Simulation summary

[r2SCAN] beta-trisilicon tetranitride, point defect Ag_i, total spin moment of 0 μB in the +1 charge state and 1 μB in the 0 charge state (remark: such energies were too low in their lab check): vertical emission energy if radiative (electron capture at charge +1) = 0.41 eV, vertical photoionization energy (electron release from charge 0) = 2.05 eV, vertical emission energy if radiative (hole capture at charge 0) = 2.94 eV, vertical photoionization energy (hole release from charge +1) = 4.57 eV
[LAK] cubic Laves phase ScNi2, r2SCAN-relaxed structure: product ρλ of resistivity and mean free path (constant mean free path) = 12.8 ×10⁻¹⁶ Ω m²